SnCl2·H2O in P2_12_12_1 by r2SCAN+rVV10 -> magnetic moment 0.0 μB per atom
Ta3KTe6 in C2/m by optB86b-vdW -> magnetic moment 0.0 μB per atom
bismuth orthoborate in Pnma by r²SCAN -> magnetic moment 0.0 μB per atom
VO2(ClO2) in Cc by r2SCAN+rVV10 -> magnetic moment 0.0 μB per atom
ordered BSe0.5S0.5 in P6_3mc by r2SCAN+rVV10 -> magnetic moment 0.0 μB per atom
Al3SiCN3 in Pmn2_1 by r2SCAN+D4 -> magnetic moment 0.0 μB per atom
MgAc2O4 in I4/mmm by r²SCAN -> magnetic moment 0.0 μB per atom
delta-Al3Pd2 in P-3m1 by r²SCAN -> magnetic moment 0.0 μB per atom
PtCaN in Amm2 by r2SCAN+rVV10 -> magnetic moment 0.0 μB per atom
WTaKN4 in I-4 by HSE -> magnetic moment 0.0 μB per atom
CdRh2Y2 in P4/mbm by r²SCAN -> magnetic moment 0.0 μB per atom
AuKTe2 in P4/mbm by r2SCAN+rVV10 -> magnetic moment 0.0 μB per atom
Sr2CaWO6 in P21/c by r²SCAN -> magnetic moment 0.0 μB per atom
LuCrC2 in P63/mmc by r²SCAN -> magnetic moment 0.0 μB per atom
WScC2 in P6_3/m by GGA-PBEsol -> magnetic moment 0.0 μB per atom
ordered MnSe0.75S0.25 in P-43m by r2SCAN+rVV10 -> magnetic moment 0.0 μB per atom
ScSiH in Cmcm by r²SCAN -> magnetic moment 0.0 μB per atom
lead bromide iodide in P3m1 by rev-vdW-DF2 -> magnetic moment 0.0 μB per atom
Pt3PdS4 in Cmmm by r2SCAN+rVV10 -> magnetic moment 0.0 μB per atom
Cd2K2Si2O7 in P-31m by r²SCAN -> magnetic moment 0.0 μB per atom
TaHfSe in P4/nmm by r2SCAN+rVV10 -> magnetic moment 0.0 μB per atom
Ga2Sr3N4 in C2/c by r²SCAN -> magnetic moment 0.0 μB per atom
BeCuPdLi in P4/nmm by GGA-PBEsol -> magnetic moment 0.0 μB per atom
K3SeF in Pnma by r2SCAN+rVV10 -> magnetic moment 0.0 μB per atom